Calculations on the (10-10) facet of Ta2TiC3 in P-3m1 (8.1 Å film) with GGA-PBEsol yield a work function φ of 4.38 eV. Calculations on the (0 1 0) facet of HFeSe2 in Pnnm (8.9 Å film) with DFT-LDA (remark: doubtful) yield a work function φ of 5.13 eV. Calculations on the (1 0 0) facet of LaRhGe3 in I4mm (8.8 Å film) with r²SCAN yield a work function φ of 4.11 eV. With PW91, we obtain for the (1 0 0) facet of SbVTe4 in Pmn21 (7.2 Å film) a work function φ of 4.68 eV. Calculations on the (0 0 1) facet of C54 titanium digermanide (11.0 Å film) with r²SCAN yield a work function φ of 4.17 eV. Calculations on the (0001) facet of Li2AgP in P63/mmc (7.7 Å film) with GGA-PBEsol yield a work function φ of 1.94 eV. Calculations on the (1 1 0) facet of TaTiC2 in P4/mmm (8.8 Å film) with r²SCAN yield a work function φ of 3.81 eV. With GGA-PBEsol, we obtain for the (100) surface of PtPdGeSi in Pmn21 (7.2 Å film) a work function φ of 4.77 eV.